Calculated properties

1. a-InGaZnO₄ cooled at a rate of 270 × 10¹² K/s, Ga atom (bonded to 4 O; to 5 O without the defect; 3.27 Å from the defect) at an O vacancy holding one H (charge -1; as H on metal; the missing O was bonded to 2 In and 2 Zn; nearest metals Zn at 1.8 Å, In at 2.1 Å, Zn at 2.1 Å, In at 2.4 Å and Ga at 3.3 Å): r²SCAN (remark: not checked against measurements; a learned potential made the glass; it may ionize in a larger cell; metals trap two of the electrons, and in HSE06 such forms are almost never as stable as charge +1; without the cell's charged background, about 0.2 eV higher per unit of positive charge; with the core hole its sign may differ) initial-state Ga 1s core-level binding energy shift relative to the Ga average in the defect-free film -0.30 eV, initial-state chemical shift of the Ga 1s XPS binding energy from the same atom's defect-free value -0.03 eV